First-principles data

We ran r2SCAN meta-GGA on Sr$_{2}$MgAg$_{3}$Al$_{4}$ in P$\bar{4}$m2 and found that its formation energy is -0.22 eV per atom.
When Ni$_{2}$VSe$_{3}$ in P2$_{1}$/m is calculated with r²SCAN+rVV10, the formation energy is -0.56 eV per atom.
We ran r²SCAN+rVV10 on CsAcSeS in R3m and found that its formation energy is -2.12 eV per atom.
When CuTcBr$_{6}$ in C2/m is calculated with r²SCAN+rVV10, the formation energy is -0.48 eV per atom.
We ran r2SCAN meta-GGA on ZrTi$_{2}$Ni$_{3}$PdAs$_{4}$ in Pm and found that its formation energy is -0.77 eV per atom.
We ran r²SCAN+rVV10 on BaAgZnBi$_{2}$ in I$\bar{4}$m2 and found that its formation energy is -0.42 eV per atom.
When PaTaMn$_{2}$H$_{6}$ in R$\bar{3}$m is calculated with r2SCAN meta-GGA, the formation energy is -0.23 eV per atom.
When LiTiF5 in C2/c is calculated with r2SCAN meta-GGA, the formation energy is -3.54 eV per atom.
We ran r²SCAN+rVV10 on HgSn4Se8 in R-3m and found that its formation energy is -0.39 eV per atom.
When Sc$_{2}$VFe$_{3}$ in P6$_{3}$/mmc is calculated with r2SCAN meta-GGA, the formation energy is -0.12 eV per atom.
When Cu$_{3}$F$_{8}$ in P2$_{1}$/c is calculated with r2SCAN meta-GGA, the formation energy is -1.69 eV per atom.
When La$_{2}$Zn$_{6}$Ga$_{3}$ in P$\bar{6}$2m is calculated with r2SCAN meta-GGA, the formation energy is -0.44 eV per atom.
We ran r²SCAN+rVV10 on SbSeBr in Pnma and found that its formation energy is -0.48 eV per atom.
We ran r2SCAN meta-GGA on W$_{3}$Pt$_{11}$ in Amm2 and found that its formation energy is -0.26 eV per atom.
Experiment gives Ba2CaUO6 (perovskite type) a formation enthalpy of -3295.8 kJ/mol (298.15 K, solution calorimetry). We ran r2SCAN meta-GGA on Ba$_{2}$CaUO$_{6}$ in C2/m and found that its formation energy is -3.39 eV per atom.
When Pd$_{3}$Cu$_{2}$Ag in P4/mmm is calculated with r2SCAN meta-GGA, the formation energy is -0.09 eV per atom.
We ran r²SCAN+U on Rb2CoAuO4 in Amm2 and found that its formation energy is -1.18 eV per atom.
We ran r²SCAN+rVV10 on Na$_{3}$PmTb$_{2}$Te$_{6}$ in C2/m and found that its formation energy is -1.58 eV per atom.
When AgZrSi$_{2}$O$_{7}$ in C2 is calculated with r2SCAN meta-GGA, the formation energy is -2.65 eV per atom.
When FrK2Ag3Bi2 in R-3m is calculated with r²SCAN+rVV10, the formation energy is -0.32 eV per atom.
When Pt$_{3}$Ga$_{5}$Si in C2/c is calculated with r2SCAN meta-GGA, the formation energy is -0.61 eV per atom.
We ran r2SCAN meta-GGA on Mg$_{2}$ZrFe$_{9}$ in R$\bar{3}$m and found that its formation energy is 0.07 eV per atom.
We ran r2SCAN meta-GGA on ZnSc$_{4}$Se$_{2}$S in P2/m and found that its formation energy is -1.50 eV per atom.
When Bi$_{2}$Te$_{7}$Cl$_{8}$ in P$\bar{1}$ is calculated with r²SCAN+rVV10, the formation energy is -0.71 eV per atom.
When Li$_{4}$PbPdO$_{6}$ in C2 is calculated with r2SCAN meta-GGA, the formation energy is -1.52 eV per atom.
We ran r2SCAN meta-GGA on Mn$_{3}$Si$_{2}$Se$_{6}$ in P$\bar{3}$1c and found that its formation energy is -0.72 eV per atom.
We ran r2SCAN meta-GGA on Sr$_{6}$Au$_{3}$Zn in P2$_{1}$/m and found that its formation energy is -0.50 eV per atom.
We ran r2SCAN meta-GGA on Ti6CuAl5 in Cmmm and found that its formation energy is -0.40 eV per atom.
We ran r2SCAN meta-GGA on Mg$_{3}$Rh$_{3}$As in R$\bar{3}$m and found that its formation energy is -0.53 eV per atom.
We ran r2SCAN meta-GGA on Y$_{3}$Ir$_{2}$In in P4/mmm and found that its formation energy is -0.80 eV per atom.
When CsCl-type LuCd in Pm-3m is calculated with r2SCAN meta-GGA, the formation energy is -0.32 eV per atom.
We ran r2SCAN meta-GGA on BaPd$_{3}$Ge$_{2}$ in P6/mmm and found that its formation energy is -0.62 eV per atom.